At the hybrid DFT (HSE06) level, vanadium (V, which isn't a vacancy) on Si's site in Si2N2O (Cmc21) (charge -2, spin 3/2, about C1 symmetry, nucleus: V with 1 O at 1.92 Å and 3 N at 2.04 to 2.05 Å, part of the defect and with the most spin) (remark: transition-metal guests' couplings missed their lab check; the orbital term is left out, and may be large) shows an isotropic ⁵¹V hyperfine coupling a of -96.0 MHz and an axial ⁵¹V hyperfine coupling b (A∥ = a + 2b) of 9.18 MHz.